Calculated properties

We ran r2SCAN meta-GGA on Na₄Hg₄TeSe₃ [#8] and found that its density is 5.832 g/cm³, its mean distance to the nearest neighbour is 2.660 Å, its lattice constant a is 18.70 Å, its lattice constant b is 5.468 Å, its lattice constant c is 7.510 Å and its β of the conventional cell is 111.0 °.
When chalcopyrite CdGeAs₂ is calculated with r2SCAN meta-GGA, the lowest optical phonon at the zone centre (negative if imaginary) is 46.72 cm⁻¹.